Computed values

Within r²SCAN, tetragonal Zr₂CuAu₃ intermetallic in P4mm, tetragonal is found to have a volume per atom of 18 A^3/atom. LiBa5Nb4O15 in R-3m was studied in HSE, where its electronic density of states near the Fermi level (within about 0.4 eV) equals 0.139 states/eV per atom. orthorhombic magnesium orthovanadate in Cmce, orthorhombic was studied in HISS, where its calculated max. energy gap near E_F equals 5.967 eV and its calculated gap between the highest occupied and lowest unoccupied levels equals 5.967 eV. As measured, Mg3V2O8 (Cmce) has an optical gap of 3.85 eV (fundamental absorption boundary, optical absorption). Within r²SCAN, hexagonal Fe₆SiGe₂ in P6̄2m, hexagonal (remark: without LO-TO splitting) is found to have a maximum zone-center phonon frequency (no LO-TO splitting) of 443 1/cm. Within HISS, the (101) surface of tetragonal barium yttrium cobalt phosphide BaYCo₄P₄ in P4/mmm, tetragonal (14.1-Å-thick slab) is found to have an electron work function of 4.6 eV. Sn substituting for Al (site 1 of 3) in Ga5Al3As7Sb in Pm (1 in 6) was studied in HSE, where its calculated gap between the highest occupied and lowest unoccupied levels equals 0.000 eV. Within GGA-PBEsol, the (100) surface of orthorhombic MnCo intermetallic in Pmma, orthorhombic (7.8-Å-thick slab) is found to have an electron work function of 5.4 eV. Sb substituting for Sn in Zr5Sn3Si in P63/mcm (1 in 12) was studied in LDA, where its electronic density of states near the Fermi level (within about 0.4 eV) equals 0.571 states/eV per atom.